Computed values

| Crystal | Space group | Functional | Result |
|---|---|---|---|
| Ta2CrB2 | P4/mbm | PBEsol+SOC | free-carrier plasma frequency 2.4 eV; RMS Fermi speed 0.31 ×10⁶ m/s; electron–phonon coupling-weighted log-average phonon energy ħω_log 29 meV; root-mean-square phonon energy ħω_2 weighted by electron–phonon coupling 39 meV; λ⟨ω²⟩ 220 meV²; phonon energy at which the cumulative electron-phonon coupling λ(ω) reaches half its total 32 meV |
| half-Heusler MgNiSb | F-43m | r2SCAN | free-carrier plasma frequency 5.9 eV; RMS Fermi speed 0.72 ×10⁶ m/s; density of states at the Fermi level for both spins 0.47 per eV per atom; electron–phonon coupling constant λ 0.27; electron-phonon coupling parameter for transport 0.26; phonon energy at which the cumulative transport electron-phonon coupling reaches half its total 19 meV |